Calculated properties

When orthorhombic Na₂H₁₁PO₈ (space group Pmn2₁) is calculated with CAM-B3LYP, the calculated min. direct gap is 10.39 eV.

We ran HSE06+D3 on orthorhombic CBrN (space group Pmmn) and found that its calculated min. direct gap is 6.519 eV.

We ran HSE on orthorhombic Zn₇S₃Se₄ (space group Imm2) (-1% (001) biaxial strain) and found that its calculated min. direct gap is 2.576 eV.

We ran DD-PBE0 on trigonal lanthanum zirconium niobium oxide (LaZrNbO₆) (space group P3̄1c) (keeping the LaTiNbO₆ lattice) and found that its calculated min. direct gap is 6.114 eV.